Simulation summary

Within r2SCAN meta-GGA, Sr6La2Al4O15 in Cmc2_1 is found to have a volume per atom of 14.1 Å³ per atom.
Mg2PdH4 in C2/c was studied in Meep, on r²SCAN with the gap of HSE06, where its WGP extinction ratio at 193 nm equals 18.2 dB and its WGP transmittance at 193 nm equals 27 %.
BiScSe3 in P2_1/m was studied in r²SCAN+rVV10, where its volume per atom equals 27.4 Å³ per atom.
The (111) surface of Ca6Sn2NH in Fm-3m was studied in r2SCAN meta-GGA (remark: may be polar), where its surface energy γ equals 0.82 J m-2.
CsAg3Hg2SnAs4Te2Se10 in C2 (temperature: 300) was studied in r²SCAN+rVV10, where its lattice contribution to the c-axis thermal conductivity at room temperature from Boltzmann transport theory at the r2SCAN level equals 0.29 W/m-K.
La6O6(O2)5 in C2/m was studied in r²SCAN+rVV10, where its E_f equals -2.56 eV per atom.
Within Boltzmann transport at a constant relaxation time (r²SCAN's bands fitted to HSE06's, with spin-orbit coupling), RaSr2PbTe4 in Pmmm (temperature: 600, bands: hse06, doping: 21) is found to have a thermopower at 600 K for hole doping of 10²¹ cm⁻³ within the constant scattering time approximation of 140 μV/K, an inertial (conductivity) effective mass at 10²¹ holes/cm³ and 600 K of 1.10 mₑ, a Nv*K* at 600 K for a hole density of 10²¹ cm⁻³ of 4.0, a p-type PF_max (600 K, τ = 10 fs) of 52.9 μW/(cm K²), a maximum p-type power factor along the best axis at 600 K (τ = 10 fs) of 61.1 μW/(cm K²) and a p-type PF_best/PF_worst at 600 K and the optimal doping for the best axis of 1.3.
Within r2SCAN meta-GGA, CuBe2BSe4 in I-42m is found to have a total magnetic moment per atom of 0.00 μ_B/atom.
AgNiAuO4 in P2/m was studied in r2SCAN meta-GGA, where its E_f equals -0.45 eV per atom.
A (3 3 1)-oriented surface of ZnBe3Te4 in P-43m was studied in r2SCAN meta-GGA, where its surface energy γ equals 0.53 J m-2.
Ta3Mo3N4 in Amm2 was studied in r2SCAN meta-GGA, where its volume per atom equals 11.6 Å³ per atom.
Within r2SCAN meta-GGA, Hf4CN3 in P4/mmm is found to have a K0 of 272 GPa.
Al3VO7 in R3m was studied in r2SCAN meta-GGA, where its volume per atom equals 10.9 Å³ per atom.
Within r2SCAN meta-GGA, TiSi5O12 in C2 is found to have an electronic dielectric constant of 2.58, a minimum optical phonon frequency at q = 0 of 46 cm-1 and a maximum phonon frequency ω_max at Γ (with NAC) of 1225 cm-1.
Experiment gives SiC (phase not stated) a mean surface energy of 2.8 J/m² (ceramic). Within r2SCAN meta-GGA, a (12-30)-oriented surface of SiC in P6_3 is found to have a surface energy γ of 2.53 J m-2.
SrTe3 in P-42_1m was studied in r²SCAN+rVV10, where its total magnetic moment per atom equals 0.00 μ_B/atom.